Calculated properties

At the r2SCAN+rVV10 level, P6/mmm YSi2(10-11) on Cmc21 Si2N2O(110) (remark: this method failed a lab check: work of separation) shows a work of separation of 1.51 J/m².